Calculated properties

| formula | method | C-C distance in the transition state (breaking bond) [Å] | magnitude of the transition state's imaginary frequency (rigid slab) [cm-1] | net Bader charge on the adsorbate in the transition state [e] | zero-point correction to the forward barrier [eV] |
|---|---|---|---|---|---|
| the reaction CHCHC* → CHC* + CH* on Ir(100) | rev-vdW-DF2 | 1.99 | 399 | -0.59 | -0.09 |
| isomerization of the cyclic adsorbate cyclo[C(C)CHCHCHCH]* to ring-opened CHCHCHCHCC* on Rh(100) | rev-vdW-DF2 | 1.96 | 399 | -0.63 | -0.05 |